Simulation summary

formula	case	functional	remark	result
a free-standing (010) film of 6 cation layers cut from polar orthorhombic (Pca21) HfO2	polar axis c, with 1 × (O replaced by 2 Cl) on each face per 26 Å² cell	r2SCAN on r2SCAN+rVV10 geometries	not checked against measurements; the bare film is only metastable	energy change from the bare film (per O replaced by 2 Cl, taking up HCl and giving off H2O, negative if favorable) -1.394 eV
a free-standing (111) film of 5 cation layers cut from non-polar orthorhombic (Pbcn) Hf0.5Zr0.5O2	indexed on a 4.9 × 5.7 × 5.2 Å cell, Hf and Zr in alternate planes, with 1 HF taken up on each face per 48 Å² cell	PBEsol on r2SCAN+rVV10 geometries	not checked against measurements; the bare film is only metastable; it may have no barrier to the lower form; only metastable	energy change from the bare film (per HF taken up, negative if favorable) -2.344 eV